r2SCAN run on Ti in P63/mmc, self-supporting film (orientation (0001), thickness 0.46 nm), 2-layer slab (remark: not checked against measurements; magnetic here, unlike the bulk, perhaps spuriously) finished: excess energy over the bulk crystal (0 K) = 0.842 eV/atom, excess energy per nominal surface area (0 K) = 1.81 J/m²
LAK on r2SCAN geometries run on amorphous InGaZnO4, Ga atom (bonded to 4 O; 3.96 Å from the defect) at an O vacancy with one H 3.4 Å away (charge -1; as H on metal; the missing O was bonded to 3 In and 1 Ga; the metals nearest to the vacant site are Ga at 1.5 Å, Zn at 1.9 Å, Ga at 2.2 Å, Zn at 3.2 Å and Ga at 3.3 Å) (remark: such values missed their lab check; a learned potential made the glass; metals trap two of the electrons, and in HSE06 such forms are almost never as stable as charge +1) finished: quadrupole coupling C_Q of ⁷¹Ga = -14.2 MHz
PBE0-D3(BJ)/SMD//B3LYP-D4 with 12 explicit outer waters run on acid dissociation [TeF(OH)3(H2O)] ⇌ [TeOF(OH)2]⁻ + H2O + H⁺ in aqueous solution (remark: the same calculation in ωB97M-V/SMD missed its lab check; the method's mean absolute error on like measurements is 2.2 log units; a species may have a lower form) finished: pKa at 25 °C = 2.3
r2SCAN+rVV10 run on adsorbed Pd monomer on ML 1T-PtSe2 finished: distance to the nearest Se atom (at the easiest hop's saddle) = 2.43 Å, height above the clean surface's outermost atom (at the easiest hop's saddle) = 1.59 Å, Bader charge (at the easiest hop's saddle) = 0.10 e, magnitude of its Hirshfeld spin moment (at the easiest hop's saddle) = 0.00 μB
rev-vdW-DF2 run on As in place of one Zr atom 1.1 Å below the Si-terminated ZrSi2(021) surface, axes c < a < b, As relaxes off the site (remark: metastable, as a structure with a displaced host atom lies lower) finished: height of As above the clean surface's top atoms = -0.89 Å, displacement of As from the lattice site = 0.81 Å, distance from As to the nearest Si = 2.38 Å, Bader charge of As = -0.41 e, largest displacement of a host atom = 0.40 Å
r2SCAN on r2SCAN+rVV10 geometries run on amorphous SiOCN (hydrogen content 11 at.%, cell composition Si40O40N18C10H14), reaction Si-N + CH3OH → Si-OCH3 + H-N of one molecule with one Si-N bond, one representative 1.74 Å bond, attacked Si coordinated by 2 O and 2 N, leaving N by 3 Si at 107° and 124° to that bond (remark: the same calculation in r2SCAN+rVV10 missed its lab check on reaction energies; the glass is a bond-switching model) finished: reaction energy (from the free gas and the empty glass, negative if favourable) = 1.40 eV
r2SCAN run on GaP (F-43m) with 6.25% of the P atoms replaced by C (1.5×10²¹ cm⁻³), periodically doped with neutral impurities, r2SCAN cell parameters from before doping, excluding SOC (remark: not checked against measurements) finished: computed band gap of the undoped host = 1.848 eV
r2SCAN on r2SCAN+rVV10 geometries run on amorphous La2Si2O7, one Kr atom, at one cell's lowest site, centred 2.49 Å from the nearest atom of the undisturbed glass, closest contact Kr to O 2.70 Å (remark: not checked against measurements; a learned potential made the glass) finished: solution energy (from the free gas, negative if bound) = 1.46 eV